First-principles data

HSE06 gives chlorine substituting for oxygen in amorphous indium zinc oxide with In:Zn = 5:1 (averaged across sites) (remark: a learned potential made the glass; not checked against measurements; the sites that gave a value needn't be typical; some of the neutral vacancies are shallow in r2SCAN, and may ionise in a larger cell) a Fermi level, counted upwards from the conduction band minimum, at which the ion takes two electrons and parts into a neutral O vacancy and a distant ion (charge +1) of 1.20 eV.
HSE06 gives the C_{O}-N_{O} complex in monoclinic zirconium(IV) oxide (P21/c) (charge 0, spin 1/2, on the O site with 4 Zr at a mean 2.21 Å and the O site with 3 Zr at a mean 2.09 Å, about C1 symmetry, nucleus: Zr with 6 O at 2.08 to 2.21 Å and 1 C at 2.46 Å, 3.04 Å from the atom with the most spin) (remark: this charge is never the stable one; the isotropic part lacks core polarization) a ⁹¹Zr anisotropic hyperfine coupling constant b (A∥ = a + 2b) of -10.3 MHz.
r2SCAN+rVV10 predicts that the reaction N-H* + RuCp2 → N-Ru(C5H5)* + CpH (first ligand exchange) on (0001) surface of β-Si3N4 covered by 6.0 NH2 and 6.0 NH per nm² (cell cross-section 1.50 nm² parallel to the surface) (remark: this method missed its lab check on barriers; the path ends above the lowest product, and the step's own rise may be far lower) has an overall kinetic barrier for reaction and desorption (largest cumulative climb between any state and a later one) of 3.30 eV.
transition-state theory on rev-vdW-DF2//r2SCAN+rVV10 predicts that the reaction SiH3* → SiH2* + H* (decomposition of an adsorbed fragment; the group's H moves to a surface As atom that is three or more bonds from its site, and its Si atom bonds to a surface Ga atom that is two bonds from its site) at a threefold atom at the trench's edge and the dimer atom that it bears (Ga-SiH3 and As-H) on β2 phase of the otherwise clean GaAs(001)-(2×4) surface (cell cross-section 2.55 nm² parallel to the surface) (remark: r2SCAN+rVV10 missed its lab check on barriers) has a lg(k/s⁻¹) at 400 °C of 0.6, a lg(k/s⁻¹) at 550 °C of 2.7 and a lg(k/s⁻¹) at 700 °C of 4.2.